{"formula": "trigonal Ca2Au2AsSb", "sg": "P3m1, No. 156", "case": "+3% biaxial (0001) strain at constant perpendicular cell length", "xc": "r2SCAN", "near-Fermi-level density of states (DOS, window half-width ≈ 0.2 eV) [states/eV per atom]": 0.077, "mean in-plane normal stress in the tension-positive convention [GPa]": 5.695}
{"formula": "cubic TaRu4Au", "sg": "F-43m, No. 216", "xc": "vdW-DF-C09", "near-Fermi-level density of states (DOS, window half-width ≈ 0.2 eV) [states/eV per atom]": 1.391}
{"formula": "rhombohedral Ti5Al2C3", "sg": "R-3m, No. 166", "case": "ε_biax = +2% in the (11-20) plane", "xc": "r²SCAN+rVV10", "near-Fermi-level density of states (DOS, window half-width ≈ 0.2 eV) [states/eV per atom]": 0.324}
{"formula": "CuZrP2", "sg": "P4/nmm", "case": "at 6 GPa", "xc": "r2SCAN", "near-Fermi-level density of states (DOS, window half-width ≈ 0.2 eV) [states/eV per atom]": 0.304}
{"formula": "C15 LaFe2", "sg": "Fd-3m, No. 227", "xc": "mBEEF", "near-Fermi-level density of states (DOS, window half-width ≈ 0.2 eV) [states/eV per atom]": 0.988, "spin polarization near EF [%]": -65.58, "max. atomic spin moment ms [μ_B]": 2.554}
{"formula": "orthorhombic Pt4Al5Ge", "sg": "Cmmm, No. 65", "xc": "vdW-DF-C09", "near-Fermi-level density of states (DOS, window half-width ≈ 0.2 eV) [states/eV per atom]": 0.302}
{"formula": "tetragonal Mg5PdIn2", "sg": "I4/mmm, No. 139", "case": "ε_biax = +1% in the (001) plane", "xc": "LDA", "remark": "doubtful", "near-Fermi-level density of states (DOS, window half-width ≈ 0.2 eV) [states/eV per atom]": 0.338}
{"formula": "tetragonal Zr3MoCo2Cu2", "sg": "P4mm, No. 99", "xc": "LDA", "near-Fermi-level density of states (DOS, window half-width ≈ 0.2 eV) [states/eV per atom]": 0.678}
{"formula": "fluorite-type PtSn2", "sg": "Fm-3m, No. 225", "xc": "rSCAN", "near-Fermi-level density of states (DOS, window half-width ≈ 0.2 eV) [states/eV per atom]": 0.318, "mean Fermi velocity ⟨vF⟩ [10⁵ m/s]": 9.358}
{"formula": "tetragonal Ni2Al3", "sg": "I4/mmm, No. 139", "xc": "SCAN+rVV10", "near-Fermi-level density of states (DOS, window half-width ≈ 0.2 eV) [states/eV per atom]": 0.235}
{"formula": "Bi2Te3-type In2Te3", "case": "+2.25% [11-20] uniaxial strain", "xc": "rVV10", "near-Fermi-level density of states (DOS, window half-width ≈ 0.2 eV) [states/eV per atom]": 0.320, "strain energy Es [meV per atom]": 2.313, "longitudinal stress in uniaxial tension (+) or compression (−) [GPa]": 0.997}
{"formula": "δ-WN", "xc": "SCAN", "near-Fermi-level density of states (DOS, window half-width ≈ 0.2 eV) [states/eV per atom]": 0.504, "mean Fermi velocity ⟨vF⟩ [10⁵ m/s]": 7.230}
{"formula": "Nb5S2", "sg": "I4/mmm", "xc": "rev-vdW-DF2", "remark": "doubtful", "near-Fermi-level density of states (DOS, window half-width ≈ 0.2 eV) [states/eV per atom]": 0.677}
{"formula": "cubic V2Ir", "sg": "Fd-3m, No. 227", "xc": "optB88-vdW", "near-Fermi-level density of states (DOS, window half-width ≈ 0.2 eV) [states/eV per atom]": 0.498}
{"formula": "rhombohedral CaCoPt2Ga4", "sg": "R-3m, No. 166", "xc": "r2SCAN", "near-Fermi-level density of states (DOS, window half-width ≈ 0.2 eV) [states/eV per atom]": 0.354, "spin polarization near EF [%]": -12.18, "max. atomic spin moment ms [μ_B]": 1.331}
{"formula": "tetragonal ScPd2Co", "sg": "P4/mmm, No. 123", "xc": "SCAN+rVV10", "near-Fermi-level density of states (DOS, window half-width ≈ 0.2 eV) [states/eV per atom]": 0.250, "mean Fermi velocity ⟨vF⟩ [10⁵ m/s]": 5.804, "spin polarization near EF [%]": -47.06, "max. atomic spin moment ms [μ_B]": 1.808}